Computed values

- polar orthorhombic (Pca21) HfO2 with N on 3.12% of the anion sites and compensating vacancies on 1.56% of the O sites, (111) film strained -2% biaxially, Hf32O61N2 model cell, uniform switching in which each polar layer turns spacer and each spacer turns polar: DFT (r2SCAN) (remark: the same calculation in r2SCAN+rVV10 missed its lab check; real films switch at far lower fields) intrinsic coercive field from the path's steepest slope (forward) 12.0 MV/cm, intrinsic coercive field from the path's steepest slope (backward) 9.0 MV/cm
- Pca2₁ Hf0.5Zr0.5O2, (011) layer under equibiaxial strain of +3%, one Hf16Zr16O64 special quasi-random cell, domain-wall-free switching with interchange of spacer and polar sublayers: r2SCAN+rVV10 (remark: this method missed its lab check; real films switch at far lower fields) intrinsic coercive field from the path's steepest slope (forward) 10.5 MV/cm, intrinsic coercive field from the path's steepest slope (backward) 8.5 MV/cm
- Pca2₁ Hf0.5Zr0.5O2 with 12.5% Ce on the cation sites, 0% biaxially strained (111) film, disorder represented by a single Hf14Zr14Ce4O64 SQS, concerted polarization flip via Pbcm as the oxygens pass between cations from one side of their plane to the other: r2SCAN+rVV10 (remark: this method missed its lab check; real films switch at far lower fields) intrinsic coercive field from the path's steepest slope (forward) 14.5 MV/cm, intrinsic coercive field from the path's steepest slope (backward) 14.7 MV/cm
- wurtzite AlN co-doped with Ga (4.17% of cation sites) and La (4.17% of cation sites), 0 GPa, one Al44Ga2La2N48 quasirandom supercell, spatially uniform +P to −P switching through P6_3/mmc: DFT (r2SCAN) (remark: the same calculation in r2SCAN+rVV10 missed its lab check; real films switch at far lower fields) intrinsic coercive field from the path's steepest slope (forward) 34.3 MV/cm, intrinsic coercive field from the path's steepest slope (backward) 34.5 MV/cm
- wurtzite Al0.75Sc0.25N co-doped with Zn (4.17% of cation sites) and Zr (4.17% of cation sites), 0 GPa, one Al32Sc12Zr2Zn2N48 quasirandom supercell, spatially uniform +P to −P switching through P6_3/mmc: DFT (LDA) (remark: the same calculation in r2SCAN+rVV10 missed its lab check; real films switch at far lower fields) intrinsic coercive field from the path's steepest slope (forward) 9.8 MV/cm, intrinsic coercive field from the path's steepest slope (backward) 9.5 MV/cm
- Pca2₁ HfO2 with 6.25% Ca on cation sites, compensated by vacancies on 3.12% of O sites, (001) layer under equibiaxial strain of -2%, one Hf30Ca2O62 special quasi-random cell, domain-wall-free switching with interchange of spacer and polar sublayers: DFT (r2SCAN) (remark: the same calculation in r2SCAN+rVV10 missed its lab check; real films switch at far lower fields) intrinsic coercive field from the path's steepest slope (forward) 12.1 MV/cm, intrinsic coercive field from the path's steepest slope (backward) 6.0 MV/cm
- Pca2₁ ZrO2 with 6.25% La on cation sites, compensated by vacancies on 1.56% of O sites, +3% biaxially strained (001) film, disorder represented by a single Zr30La2O63 SQS, concerted polarization flip via Pbcm as the oxygens pass between cations from one side of their plane to the other: DFT (LDA) (remark: the same calculation in r2SCAN+rVV10 missed its lab check; real films switch at far lower fields) intrinsic coercive field from the path's steepest slope (forward) 13.5 MV/cm, intrinsic coercive field from the path's steepest slope (backward) 13.1 MV/cm
- wurtzite AlN co-doped with Sr (4.17% of cation sites) and Ge (4.17% of cation sites), 0 GPa, one Al44Sr2Ge2N48 quasirandom supercell, spatially uniform +P to −P switching through P6_3/mmc: DFT-PBEsol (remark: the same calculation in r2SCAN+rVV10 missed its lab check; real films switch at far lower fields) intrinsic coercive field from the path's steepest slope (forward) 30.3 MV/cm, intrinsic coercive field from the path's steepest slope (backward) 30.9 MV/cm
- polar orthorhombic (Pca21) Hf0.5Zr0.5O2 with Al on 6.25% of the cation sites and Ta on 6.25% of the cation sites, (001) film at -2% biaxial strain, one quasi-random Hf14Zr14Al2Ta2O64 cell, uniform polarization reversal with the polar and spacer layers swapping roles: DFT (LDA) (remark: the same calculation in r2SCAN+rVV10 missed its lab check; real films switch at far lower fields) intrinsic coercive field from the path's steepest slope (forward) 14.4 MV/cm, intrinsic coercive field from the path's steepest slope (backward) 12.6 MV/cm
- Pca2₁ HfO2 with 6.25% Tb on cation sites, compensated by vacancies on 1.56% of O sites, zero stress, single Hf30Tb2O63 SQS, homogeneous polarization switching via the tetragonal phase: r2SCAN+rVV10 (remark: this method missed its lab check; the tetragonal structure is distorted; real films switch at far lower fields) intrinsic coercive field from the path's steepest slope (forward) 16.5 MV/cm, intrinsic coercive field from the path's steepest slope (backward) 12.2 MV/cm
- Pca21-phase HfO2 with strontium on 3.12% of its cation sites, 1.56% of its O sites vacant to compensate and a further 3.12% vacant without compensation, zero stress, single Hf31SrO61 SQS, homogeneous polarization switching via the tetragonal phase: DFT-PBEsol (remark: the same calculation in r2SCAN+rVV10 missed its lab check; real films switch at far lower fields) intrinsic coercive field from the path's steepest slope (forward) 14.9 MV/cm, intrinsic coercive field from the path's steepest slope (backward) 8.9 MV/cm
- polar orthorhombic (Pca21) ZrO2 with N on 3.12% of the anion sites and H on 3.12% of the anion sites, uniform P → −P switching, polar ↔ spacer layer conversion, unstressed Zr32O60N2H2 cell: DFT-PBEsol (remark: the same calculation in r2SCAN+rVV10 missed its lab check; real films switch at far lower fields) intrinsic coercive field from the path's steepest slope (forward) 9.7 MV/cm, intrinsic coercive field from the path's steepest slope (backward) 4.5 MV/cm
- Pca2₁ Hf0.5Zr0.5O2 with 12.5% Sc on cation sites, compensated by vacancies on 3.12% of O sites, 0% biaxially strained (111) film, disorder represented by a single Hf14Zr14Sc4O62 SQS, concerted polarization flip via Pbcm as the oxygens pass between cations from one side of their plane to the other: DFT (r2SCAN) (remark: the same calculation in r2SCAN+rVV10 missed its lab check; real films switch at far lower fields) intrinsic coercive field from the path's steepest slope (forward) 20.6 MV/cm, intrinsic coercive field from the path's steepest slope (backward) 18.8 MV/cm
- ferroelectric orthorhombic (Pca2_1) ZrO2 with 3.12% uncompensated oxygen vacancies (per O site), film normal (001), 0% biaxial strain, Zr32O62 supercell, collective polarization reversal through the tetragonal phase: DFT (r2SCAN) (remark: the same calculation in r2SCAN+rVV10 missed its lab check; real films switch at far lower fields) intrinsic coercive field from the path's steepest slope (forward) 10.6 MV/cm, intrinsic coercive field from the path's steepest slope (backward) 10.6 MV/cm
- Pca2₁ Hf0.75Zr0.25O2 with 6.25% Gd on cation sites, compensated by vacancies on 1.56% of O sites, zero stress, single Hf23Zr7Gd2O63 SQS, homogeneous polarization switching via the tetragonal phase: r2SCAN+rVV10 (remark: this method missed its lab check; the tetragonal structure is distorted; real films switch at far lower fields) intrinsic coercive field from the path's steepest slope (forward) 13.8 MV/cm, intrinsic coercive field from the path's steepest slope (backward) 9.8 MV/cm
- ZrO2 (polar orthorhombic, No. 29) doped with Sc on 6.25% of cation sites and H on 3.12% of anion sites, zero stress, single Zr30Sc2O62H2 SQS, homogeneous polarization switching via Pbcm, O ions crossing the cation planes: DFT (r2SCAN) (remark: the same calculation in r2SCAN+rVV10 missed its lab check; real films switch at far lower fields) intrinsic coercive field from the path's steepest slope (forward) 14.0 MV/cm, intrinsic coercive field from the path's steepest slope (backward) 14.0 MV/cm
- Pca2₁ Hf0.25Zr0.75O2 with 6.25% Ba on cation sites, compensated by vacancies on 3.12% of O sites, zero stress, single Zr23Hf7Ba2O62 SQS, homogeneous polarization switching via Pbcm, O ions crossing the cation planes: r2SCAN+rVV10 (remark: this method missed its lab check; real films switch at far lower fields) intrinsic coercive field from the path's steepest slope (forward) 15.6 MV/cm, intrinsic coercive field from the path's steepest slope (backward) 15.5 MV/cm
- nonstoichiometric wurtzite-type Zn0.67Mg0.33O in which 4.17% of the oxygen positions are left empty and uncompensated, 0 GPa, one Zn32Mg16O46 quasirandom supercell, spatially uniform +P to −P switching through P6_3/mmc: DFT-PBEsol (remark: the same calculation in r2SCAN+rVV10 missed its lab check; real films switch at far lower fields) intrinsic coercive field from the path's steepest slope (forward) 12.2 MV/cm, intrinsic coercive field from the path's steepest slope (backward) 12.2 MV/cm
- wurtzite AlN co-doped with Ca (8.33% of cation sites) and Ti (8.33% of cation sites), film orientation (0001), biaxial strain -1%, one Al40Ca4Ti4N48 SQS, switching path: uniform, via layered hexagonal: DFT (r2SCAN) (remark: the same calculation in r2SCAN+rVV10 missed its lab check; real films switch at far lower fields) intrinsic coercive field from the path's steepest slope (forward) 36.8 MV/cm, intrinsic coercive field from the path's steepest slope (backward) 35.9 MV/cm
- Pca2₁ HfO2 with 6.25% Er on cation sites, compensated by vacancies on 1.56% of O sites, +2% biaxially strained (001) film, disorder represented by a single Hf30Er2O63 SQS, concerted polarization flip via Pbcm as the oxygens pass between cations from one side of their plane to the other: DFT-PBEsol (remark: the same calculation in r2SCAN+rVV10 missed its lab check; real films switch at far lower fields) intrinsic coercive field from the path's steepest slope (forward) 17.9 MV/cm, intrinsic coercive field from the path's steepest slope (backward) 17.3 MV/cm
- polar orthorhombic (Pca21) ZrO2 with S on 3.12% of the anion sites, stress-free, Zr32O62S2 cell, uniform polarization reversal with oxygen crossing the cation planes, through Pbcm: DFT-PBEsol (remark: the same calculation in r2SCAN+rVV10 missed its lab check; real films switch at far lower fields) intrinsic coercive field from the path's steepest slope (forward) 11.2 MV/cm, intrinsic coercive field from the path's steepest slope (backward) 11.2 MV/cm
- Pca2₁ Hf0.5Zr0.5O2 with 3.12% Sr on cation sites, compensated by vacancies on 1.56% of O sites, ε = 0% (biaxial), (111) film, Zr16Hf15SrO63 SQS supercell, uniform P reversal along the tetragonal-mediated path: DFT-PBEsol (remark: the same calculation in r2SCAN+rVV10 missed its lab check; real films switch at far lower fields) intrinsic coercive field from the path's steepest slope (forward) 10.5 MV/cm, intrinsic coercive field from the path's steepest slope (backward) 8.5 MV/cm
- polar orthorhombic (Pca21) Hf0.5Zr0.5O2 with Mg on 6.25% of the cation sites and compensating vacancies on 3.12% of the O sites, (001) film at -2% biaxial strain, one quasi-random Hf15Zr15Mg2O62 cell, uniform polarization reversal with oxygen crossing the cation planes, through Pbcm: DFT (r2SCAN) (remark: the same calculation in r2SCAN+rVV10 missed its lab check; real films switch at far lower fields) intrinsic coercive field from the path's steepest slope (forward) 24.7 MV/cm, intrinsic coercive field from the path's steepest slope (backward) 14.3 MV/cm
- wurtzite AlN with Ca on 16.7% of the cation sites and Ti on 16.7% of the cation sites, (0001) film at -2% biaxial strain, one quasi-random Al32Ca8Ti8N48 cell, uniform polarization reversal through the layered hexagonal structure: DFT-PBEsol (remark: the same calculation in r2SCAN+rVV10 missed its lab check; real films switch at far lower fields) intrinsic coercive field from the path's steepest slope (forward) 38.7 MV/cm, intrinsic coercive field from the path's steepest slope (backward) 37.5 MV/cm
- wurtzite AlN co-doped with Be (16.7% of cation sites) and Si (16.7% of cation sites), 0 GPa, one Al32Be8Si8N48 quasirandom supercell, spatially uniform +P to −P switching through P6_3/mmc: DFT (r2SCAN) (remark: the same calculation in r2SCAN+rVV10 missed its lab check; real films switch at far lower fields) intrinsic coercive field from the path's steepest slope (forward) 36.1 MV/cm, intrinsic coercive field from the path's steepest slope (backward) 36.7 MV/cm
- Pca2₁ Hf0.5Zr0.5O2 with 3.12% Ba on cation sites, compensated by vacancies on 1.56% of O sites, (001) layer under equibiaxial strain of +1%, one Zr16Hf15BaO63 special quasi-random cell, domain-wall-free switching with interchange of spacer and polar sublayers: r2SCAN+rVV10 (remark: this method missed its lab check; real films switch at far lower fields) intrinsic coercive field from the path's steepest slope (forward) 15.2 MV/cm, intrinsic coercive field from the path's steepest slope (backward) 8.1 MV/cm
- polar Pca2₁ ZrO2 with cation-site fractions of 6.25% Sr and 6.25% W, zero stress, single Zr28Sr2W2O64 SQS, homogeneous polarization switching via Pbcm, O ions crossing the cation planes: DFT (r2SCAN) (remark: the same calculation in r2SCAN+rVV10 missed its lab check; real films switch at far lower fields) intrinsic coercive field from the path's steepest slope (forward) 14.7 MV/cm, intrinsic coercive field from the path's steepest slope (backward) 14.1 MV/cm
- Pca2₁ Hf0.5Zr0.5O2 with 6.25% Gd on cation sites, compensated by vacancies on 1.56% of O sites, +2% biaxially strained (001) film, disorder represented by a single Hf15Zr15Gd2O63 SQS, concerted polarization flip via Pbcm as the oxygens pass between cations from one side of their plane to the other: DFT-PBEsol (remark: the same calculation in r2SCAN+rVV10 missed its lab check; real films switch at far lower fields) intrinsic coercive field from the path's steepest slope (forward) 16.2 MV/cm, intrinsic coercive field from the path's steepest slope (backward) 15.7 MV/cm
- wurtzite GaN co-doped with Zn (16.7% of cation sites) and Zr (16.7% of cation sites), film orientation (0001), biaxial strain +2%, one Ga32Zn8Zr8N48 SQS, switching path: uniform, via layered hexagonal: DFT (r2SCAN) (remark: the same calculation in r2SCAN+rVV10 missed its lab check; real films switch at far lower fields) intrinsic coercive field from the path's steepest slope (forward) 24.4 MV/cm, intrinsic coercive field from the path's steepest slope (backward) 24.2 MV/cm
- HfO2 (polar orthorhombic, No. 29) doped with Gd on 12.5% of cation sites and F on 6.25% of anion sites, all stresses relaxed to zero, one SQS model Hf28Gd4O60F4, homogeneous (not domain-wall) switching with polar and spacer layers swapped: r2SCAN+rVV10 (remark: this method missed its lab check; another path to the same state is lower; real films switch at far lower fields) intrinsic coercive field from the path's steepest slope (forward) 19.8 MV/cm, intrinsic coercive field from the path's steepest slope (backward) 9.1 MV/cm
- Pca2₁ ZrO2 with 6.25% Lu on cation sites, compensated by vacancies on 1.56% of O sites, (001) layer under equibiaxial strain of -2%, one Zr30Lu2O63 special quasi-random cell, domain-wall-free switching with interchange of spacer and polar sublayers: DFT-PBEsol (remark: the same calculation in r2SCAN+rVV10 missed its lab check; real films switch at far lower fields) intrinsic coercive field from the path's steepest slope (forward) 8.2 MV/cm, intrinsic coercive field from the path's steepest slope (backward) 6.2 MV/cm
- polar orthorhombic (Pca21) ZrO2 with uncompensated vacancies on 1.56% of the O sites, (111) film at -2% biaxial strain, Zr32O63 cell, uniform polarization reversal through the tetragonal structure: r2SCAN+rVV10 (remark: this method missed its lab check; real films switch at far lower fields) intrinsic coercive field from the path's steepest slope (forward) 8.7 MV/cm, intrinsic coercive field from the path's steepest slope (backward) 8.6 MV/cm